Computed values

formula; space group; functional; result
FeCoRhIr; Pmmm; DFT-r2SCAN; "mean Bader basin volume V_Bader of Fe 9.6 Å³; mean Bader basin volume V_Bader of Co 10.1 Å³; mean Bader basin volume V_Bader of Rh 15.1 Å³; mean Bader basin volume V_Bader of Ir 17.3 Å³"
Na2LiCeCl6; P21/c; r2SCAN+U; cerium site moment 0.99 μ_B
In2Te2S; C2/m; r2SCAN+rVV10; "in-plane effective electron mass m*_e,∥ 0.28 m0; conduction-band density-of-states effective mass 0.67 m0; effective density of states for electrons at T = 300 K 1.4e+19 per cm³; energy separation to the next conduction band 0.23 eV; effective mass (holes) 0.77 m0; hole effective mass parallel to the layers 0.57 m0"
BaMg2OsH8; P42/mmc; DFT-HSE06; "calculated E_g (direct) 3.49 eV; calculated E_g (with SOC) 3.23 eV; calculated minimum vertical band gap in the presence of SOC 3.27 eV"
tetragonal AuInAl; P4/nmm; DFT-r2SCAN; "position of the reflectivity dip 600 nm; reflectance at the dip 42 %"
monoclinic SrZnPoO5; C2/c; r2SCAN shifted to the HSE06 gap; "zero-frequency electronic refractive index 2.09; electronic part of the relative permittivity (ε_el) 4.38; optical constant n at 589 nm 2.30; birefringence in the long-wavelength limit 0.131; refractive-index anisotropy at 589 nm 0.189; photon energy at which the direct absorption coefficient reaches 1 μm⁻¹ 2.32 eV"
tetragonal LaRhAuSn2; P4/nmm; DFT-r2SCAN; "shortest Rh–Sn distance 2.55 Å; shortest Au–Sn distance 2.78 Å; shortest La–Sn distance 3.47 Å"
monoclinic UHfTe4; P2/m; DFT-HSE06; calculated bandgap 0.8 eV
monoclinic SrLa5Se6; C2/m; r2SCAN+rVV10; "shear modulus μ 35.9 GPa; E-modulus 92.2 GPa; Poisson ratio (ν) 0.28; density 6.13 g/cm³; bulk modulus 70.6 GPa; universal anisotropy index (5G_V/G_R + K_V/K_R − 6) 2.7"
ReB2-type WB2; P6_3/mmc; DFT-r2SCAN; "orbital-resolved DOS at E_F for W 5d (eV⁻¹ per W atom) 0.24; orbital-resolved DOS at E_F for B 2p (eV⁻¹ per B atom) 0.034"
Sc6Ir5Sn; Immm; DFT-r2SCAN; DOS at E_F 0.40 per eV per atom
rhombohedral LaCe2Cu2Al7; R-3m; DFT-r2SCAN; "occupation n_4f per Ce atom 1.1; Ce 4f-band center vs. E_F (occupied states) -0.25 eV; occupation n_3d per Cu atom 9.7; Cu 3d-band center vs. E_F (occupied states) -3.58 eV; occupation n_3p per Al atom 2.2; Al 3p-band center vs. E_F (occupied states) -2.96 eV"